Computed values

Compound  Case  Theory  Remark  Shortest adsorbate–surface F–Hf distance [Å]  Largest change in d(C–F) from the free to the adsorbed molecule [Å]  Largest adsorption-induced change in C-C bond length [Å]
octafluorocyclobutane adsorbed on bare monoclinic HfO2(001)  molecular adsorbate, areal density 0.95 nm⁻²  r2SCAN+rVV10  the surface is metastable, as it has a lower form; a bond of the surface opens  2.39  0.057  0.011